Simulation summary

PET-OMat-S (machine-learned potential) gives rhombohedral WMo4Al2 (R3m, No. 160) a Voigt–Reuss–Hill shear modulus of 74.74 GPa, an isotropic Young's modulus in the Voigt–Reuss–Hill (VRH) scheme of 198.6 GPa, a maximum zone-centre vibrational frequency of the computational cell of 316.4 cm⁻¹, an energy of mixing ΔE_mix (reference states: Al2W5 and Al2Mo5, both in space group R-3m) of -16.73 meV atom⁻¹, a polycrystalline Poisson's ratio ν (Hill average) of 0.328 and a longitudinal wave velocity of the polycrystalline aggregate of 5.573 km/s.

PET-OMat-S (machine-learned potential) gives trigonal Mo2ZrSiC4 (P3m1, No. 156) a Voigt–Reuss–Hill shear modulus of 71.41 GPa, an isotropic Young's modulus in the Voigt–Reuss–Hill (VRH) scheme of 189.9 GPa, an elastic modulus C11 of 321.8 GPa, an elastic modulus C12 of 187.0 GPa, an elastic modulus C13 of 110.6 GPa and an elastic modulus C33 of 250.8 GPa.

PET-OMat-S (machine-learned potential) gives rhombohedral Zn3Sr3Si2Ge (R32, No. 155) a Voigt–Reuss–Hill shear modulus of 34.62 GPa, an isotropic Young's modulus in the Voigt–Reuss–Hill (VRH) scheme of 83.51 GPa, a maximum zone-centre vibrational frequency of the computational cell of 300.8 cm⁻¹, an energy of mixing ΔE_mix (reference states: SrZnSi and SrZnGe, both in space group P-6m2) of -0.696 meV atom⁻¹, a polycrystalline Poisson's ratio ν (Hill average) of 0.206 and a longitudinal wave velocity of the polycrystalline aggregate of 4.610 km/s.

SevenNet-l3i5 (machine-learned potential) gives hexagonal NiCa6Sb2 (P-62m, No. 189) a Voigt–Reuss–Hill shear modulus of 14.42 GPa, an isotropic Young's modulus in the Voigt–Reuss–Hill (VRH) scheme of 37.56 GPa, an elastic modulus C11 of 50.40 GPa, an elastic modulus C12 of 20.50 GPa, an elastic modulus C13 of 23.87 GPa and an elastic modulus C33 of 47.52 GPa.

PET-MAD-S 1.6 (machine-learned potential) gives V2ZnN (P63/mmc) a Voigt–Reuss–Hill shear modulus of 85.92 GPa, an isotropic Young's modulus in the Voigt–Reuss–Hill (VRH) scheme of 216.1 GPa, an elastic modulus C11 of 248.4 GPa, an elastic modulus C12 of 77.05 GPa, an elastic modulus C13 of 112.0 GPa and an elastic modulus C33 of 238.8 GPa.

SevenNet-l3i5 (machine-learned potential) predicts that monoclinic InAg5Au4 (C2/m, No. 12) has a Voigt–Reuss–Hill shear modulus of 13.87 GPa, an isotropic Young's modulus in the Voigt–Reuss–Hill (VRH) scheme of 39.83 GPa, a polycrystalline Poisson's ratio ν (Hill average) of 0.436, a longitudinal wave velocity of the polycrystalline aggregate of 3.066 km/s, a S-wave velocity of the polycrystalline material of 1.032 km/s and a Debye temperature derived from elastic moduli of 132.4 K.

PET-OMAD-S (machine-learned potential) predicts that orthorhombic Y2LaCaC8 (Imma, No. 74) has a Voigt–Reuss–Hill shear modulus of 37.27 GPa, an isotropic Young's modulus in the Voigt–Reuss–Hill (VRH) scheme of 99.51 GPa, a maximum zone-centre vibrational frequency of the computational cell of 1699 cm⁻¹, an energy of mixing ΔE_mix (reference states: LaYC4 and CaYC4, both in space group P4/nmm) of 9.909 meV atom⁻¹, a polycrystalline Poisson's ratio ν (Hill average) of 0.335 and a longitudinal wave velocity of the polycrystalline aggregate of 5.926 km/s.

r2SCAN+D3(BJ) predicts that rhombohedral ZrSe2 (R-3m, No. 166) has a Voigt–Reuss–Hill shear modulus of 16.97 GPa, an isotropic Young's modulus in the Voigt–Reuss–Hill (VRH) scheme of 43.51 GPa, an elastic modulus C11 of 115.6 GPa, an elastic modulus C12 of 24.32 GPa, an elastic modulus C13 of 9.42 GPa and an elastic modulus C33 of 34.86 GPa.

PET-OMat-S (machine-learned potential) predicts that Rb3K3Cd6As4P2 (C2/m) has a Voigt–Reuss–Hill shear modulus of 16.49 GPa, an isotropic Young's modulus in the Voigt–Reuss–Hill (VRH) scheme of 40.67 GPa, a maximum zone-centre vibrational frequency of the computational cell of 277.9 cm⁻¹, an energy of mixing ΔE_mix (reference states: RbKCd2P2 and RbKCd2As2, both in space group P-3m1) of 0.801 meV atom⁻¹, a polycrystalline Poisson's ratio ν (Hill average) of 0.233 and a longitudinal wave velocity of the polycrystalline aggregate of 3.405 km/s.

PET-OMat-S (machine-learned potential) gives zincblende MgSe a Voigt–Reuss–Hill shear modulus of 15.50 GPa, an isotropic Young's modulus in the Voigt–Reuss–Hill (VRH) scheme of 41.74 GPa, an elastic modulus C11 of 57.58 GPa, an elastic modulus C12 of 39.16 GPa, an elastic modulus C44 of 21.98 GPa and a polycrystalline Poisson's ratio ν (Hill average) of 0.346.

SevenNet-0 (machine-learned potential) gives tetragonal Ti4HfN4 (I4/m, No. 87) a Voigt–Reuss–Hill shear modulus of 114.7 GPa, an isotropic Young's modulus in the Voigt–Reuss–Hill (VRH) scheme of 296.6 GPa, an elastic modulus C11 of 418.8 GPa, an elastic modulus C12 of 140.1 GPa, an elastic modulus C13 of 139.6 GPa and an elastic modulus C33 of 477.7 GPa.

PET-MAD-S 1.6 (machine-learned potential) predicts that tetragonal Ga4CuIr3Sr2 (P-4m2, No. 115) has a Voigt–Reuss–Hill shear modulus of 27.08 GPa, an isotropic Young's modulus in the Voigt–Reuss–Hill (VRH) scheme of 74.71 GPa, an elastic modulus C11 of 150.0 GPa, an elastic modulus C12 of 64.13 GPa, an elastic modulus C13 of 90.10 GPa and an elastic modulus C33 of 146.7 GPa.

MACE-MPA-0 (machine-learned potential) predicts that BaNi2Ge (R-3m) has a Voigt–Reuss–Hill shear modulus of 20.31 GPa, an isotropic Young's modulus in the Voigt–Reuss–Hill (VRH) scheme of 54.26 GPa, an elastic modulus C11 of 135.1 GPa, an elastic modulus C12 of 56.81 GPa, an elastic modulus C13 of 12.08 GPa and an elastic modulus C33 of 89.20 GPa.

MACE-MPA-0 (machine-learned potential) gives cubic ZnCo2Si (Fm-3m, No. 225) a Voigt–Reuss–Hill shear modulus of 79.68 GPa, an isotropic Young's modulus in the Voigt–Reuss–Hill (VRH) scheme of 212.2 GPa, an elastic modulus C11 of 280.6 GPa, an elastic modulus C12 of 173.8 GPa, an elastic modulus C44 of 104.2 GPa and a polycrystalline Poisson's ratio ν (Hill average) of 0.331.

MACE-MPA-0 (machine-learned potential) predicts that KScTi2O6 (C2/c) has a Voigt–Reuss–Hill shear modulus of 23.78 GPa, an isotropic Young's modulus in the Voigt–Reuss–Hill (VRH) scheme of 62.91 GPa, a polycrystalline Poisson's ratio ν (Hill average) of 0.323, a longitudinal wave velocity of the polycrystalline aggregate of 5.667 km/s, a S-wave velocity of the polycrystalline material of 2.899 km/s and a Debye temperature derived from elastic moduli of 382.2 K.

r2SCAN meta-GGA gives trigonal CdRbSbCl6 (P312, No. 149) a Voigt–Reuss–Hill shear modulus of 5.12 GPa, an isotropic Young's modulus in the Voigt–Reuss–Hill (VRH) scheme of 13.80 GPa, an elastic modulus C11 of 30.09 GPa, an elastic modulus C12 of 19.30 GPa, an elastic modulus C13 of 11.51 GPa and an elastic modulus C33 of 12.57 GPa.